DFT results

r²SCAN+rVV10 gives the CaF2 (111)/WSi2 (110) interface (remark: this method missed its lab check) a cross-plane DC dielectric constant of the film of 6.92.
r²SCAN+rVV10 gives Pca21 HfO2(110) on Im-3m Fe(110) (remark: this method missed its lab check) a cross-plane DC dielectric constant of the film of 20.9.
r²SCAN+rVV10 gives the cubic LaAlO3 (110)/Ta (110) interface (remark: this method missed its lab check) a cross-plane DC dielectric constant of the film of 29.6.
r²SCAN+rVV10 gives Fm-3m CaF2(110) on Fm-3m Al(110) (remark: this method missed its lab check) a cross-plane DC dielectric constant of the film of 6.96.
r²SCAN+rVV10 predicts that the MgAl2O4 (100)/Pt (100) interface (remark: this method missed its lab check) has a cross-plane DC dielectric constant of the film of 7.96.
r²SCAN+rVV10 predicts that the monoclinic HfZrO4 (102)/Ti (0001) interface, which rearranged (remark: this method missed its lab check) has a cross-plane DC dielectric constant of the film of 21.4.
r²SCAN+rVV10 gives the Y2SiO5 (20-1)/Ta (110) interface (remark: this method missed its lab check) a cross-plane DC dielectric constant of the film of 11.0.
r²SCAN+rVV10 gives the AlN (10-10)/RuO2 (110) interface (remark: this method missed its lab check) a cross-plane DC dielectric constant of the film of 7.89.
r²SCAN+rVV10 gives the cubic HfO2 (111) (distorted by relaxation)/Pd (111) interface (remark: it rests on a soft mode; this method missed its lab check) a cross-plane DC dielectric constant of the film of 37.7.
r²SCAN+rVV10 predicts that the LaOBr (001)/NiAl (110) interface (remark: this method missed its lab check) has a cross-plane DC dielectric constant of the film of 11.1.
r²SCAN+rVV10 predicts that the rhombohedral LaAlO3 (01-12)/Nb (100) interface, which rearranged (remark: this method missed its lab check) has a cross-plane DC dielectric constant of the film of 26.1.
r²SCAN+rVV10 predicts that the SrF2 (111)/WSi2 (110) interface (remark: this method missed its lab check) has a cross-plane DC dielectric constant of the film of 6.41.
r²SCAN+rVV10 predicts that Pnma YAlO3(110) on P63/mmc Ru(0001) (remark: this method missed its lab check) has a cross-plane DC dielectric constant of the film of 16.1.
r²SCAN+rVV10 predicts that the CaF2 (111)/Ni (111) interface (remark: this method missed its lab check) has a cross-plane DC dielectric constant of the film of 6.91.
r²SCAN+rVV10 predicts that the AlN (10-10)/TiC (100) interface (remark: this method missed its lab check) has a cross-plane DC dielectric constant of the film of 7.90.
r²SCAN+rVV10 predicts that the SiO2 (101) (P4_12_12)/WS2 monolayer interface (remark: this method missed its lab check) has a cross-plane DC dielectric constant of the film of 4.14.